Simulation summary

1. CaNi$_{5}$Sn$_{2}$ [#140]: r2SCAN+rVV10 largest atomic moment 0.66 μB, magnetisation 0.21 T, size of the spin polarisation at Fermi level 52 %, lead of parallel spins over the best other order 1 meV per magnetic atom
2. NaAg$_{2}$F$_{7}$ [#5]: a learned potential, on a structure that the potential relaxed and DFT didn't volume by a learned potential, on a structure that it relaxed and DFT didn't 14.21 Å³ per atom, formation energy by a learned potential, on a structure that it relaxed and DFT didn't -1.328 eV per atom, energy above rivals by a learned potential, on a structure that it relaxed and DFT didn't 63 meV per atom
3. Li$_{2}$YInO$_{4}$ [#119]: r2SCAN meta-GGA formation energy -2.52 eV per atom
4. HgSc₂Se₄ [P-1]: r2SCAN+rVV10 formation energy -1.44 eV per atom
5. Cs$_{2}$ZnFe(CN)$_{6}$ [#225]: r2SCAN+rVV10 shear modulus 13 GPa, Young's modulus 38 GPa
6. Ca$_{2}$Mo$_{3}$O$_{8}$ [#186]: r2SCAN meta-GGA density 5.04 g/cm³, energy above competing phases 35 meV/atom, cohesive energy 5.88 eV/atom
7. Au7B [R-3], no spin: r2SCAN meta-GGA density 17.41 g/cm³, cohesive energy 3.57 eV/atom, states at Fermi level 0.226 per eV per atom
8. MnCuGe [Cmcm]: r2SCAN meta-GGA largest atomic moment 3.50 μB, magnetisation 0.00 T, size of the spin polarisation at Fermi level 0.0 %, lead of parallel spins over the best other order -74 meV per magnetic atom
9. Ni$_{3}$Se$_{2}$S [#8]: r2SCAN meta-GGA largest atomic moment 0.58 μB, magnetisation 0.00 T, size of the spin polarisation at Fermi level 0.0 %, lead of parallel spins over the best other order -6 meV per magnetic atom
10. Eu$_{2}$GaO$_{4}$ [#139]: r2SCAN+rVV10 (remark: the magnetic order is undecided) net magnetic moment 1.86 μB per atom
11. YCo [#166]: r2SCAN meta-GGA net magnetic moment 0.00 μB per atom [measured: YCo (amorphous): saturation moment per atom = 0.3 μB (film, 4.2 K)]
12. Na$_{4}$P$_{2}$O$_{7}$ [#8]: r2SCAN meta-GGA net magnetic moment 0.00 μB per atom
13. K3NiO2(O2)2 [C2/c]: r2SCAN meta-GGA density 2.41 g/cm³, energy above competing phases 87 meV/atom, cohesive energy 3.44 eV/atom
14. V2ClF3 [R-3m]: r2SCAN meta-GGA density 3.31 g/cm³, energy above competing phases 79 meV/atom, cohesive energy 4.84 eV/atom
15. Ra$_{2}$AgReO$_{6}$ [#225]: HSE06 hybrid DFT calculated least direct gap 2.62 eV
16. fluorite cadmium difluoride [#225]: HSE06 hybrid DFT calculated band gap 5.14 eV [measured: band gap = 8.0 eV (cubic fluorite)]
17. Cr$_{3}$B [#82]: DFT (PBE) volume 10.0 Å³ per atom
18. CeIrPt$_{2}$B [#99]: r2SCAN meta-GGA formation energy -0.87 eV per atom
19. La$_{2}$MnVO$_{6}$ [#14]: r2SCAN meta-GGA net magnetic moment 0.60 μB per atom
20. NaTiSe2 [R-3m], double counting: fixed, kelvin: 600: PBEsol+DMFT at 600 K with a fixed double counting, paramagnetic paramagnet's gap by DMFT 0.0 eV, mass enhancement by DMFT 1.7, electronic heat capacity coefficient γ by DMFT, per formula unit 18.8 mJ/(mol K²), paramagnet's largest lasting local moment along one axis by DMFT 0.6 μB, largest instantaneous local moment along one axis by DMFT 1.58 μB
21. SrGe(BO$_{3}$)$_{2}$ [#205], treated as non-magnetic: r2SCAN meta-GGA calculated band gap 5.58 eV
22. LuHfF$_{7}$ [#44]: r2SCAN meta-GGA density 5.91 g/cm³, energy above competing phases 56 meV/atom, cohesive energy 6.03 eV/atom
23. RbAgBr3 [Pm-3m]: r2SCAN+rVV10 formation energy -1.04 eV per atom
24. KGeBr$_{3}$ (potassium germanium tribromide) [#140]: r2SCAN+rVV10 calculated least direct gap 0.69 eV
25. RbNa(BF4)2 [R32]: HSE06 hybrid DFT net magnetic moment 0.00 μB per atom
26. KLaMn$_{2}$Ge$_{2}$ [#129]: r2SCAN meta-GGA largest atomic moment 3.94 μB, magnetisation 0.00 T, size of the spin polarisation at Fermi level 0.0 %, lead of parallel spins over the best other order -115 meV per magnetic atom
27. AgF$_{5}$ [#14]: DFT (PBE) density 3.29 g/cm³, energy above competing phases 62 meV/atom, cohesive energy 2.01 eV/atom
28. monoclinic GaAlO3 [C2/m]: r2SCAN meta-GGA density 4.89 g/cm³, energy above competing phases 2 meV/atom, cohesive energy 5.69 eV/atom
29. CsBaCl$_{3}$ [#74]: r2SCAN+rVV10 density 3.18 g/cm³, energy above competing phases 83 meV/atom, cohesive energy 4.06 eV/atom
30. Na2O [Fm-3m]: an optimally tuned hybrid calculated band gap 4.90 eV
31. La$_{2}$MgCu$_{2}$ [#127]: DFT (PBE) shear modulus 16 GPa, Young's modulus 44 GPa
32. NbNi7Te3 [Cmcm]: r2SCAN+rVV10 density 8.04 g/cm³, energy above competing phases 45 meV/atom, cohesive energy 4.61 eV/atom, states at Fermi level 0.57 per eV per atom